Computed values

Task: estimate the GGA-PBEsol result for the Σ99 (771)[1-10] symmetric tilt grain boundary in diamond-cubic C (remark: from thin grains and few k-points, so it can be tenths of an eV off; a lower structure may exist).
Answer: position of the highest occupied level relative to the bulk valence band edge 0.00 eV and lowest unoccupied state relative to the bulk CB minimum -0.72 eV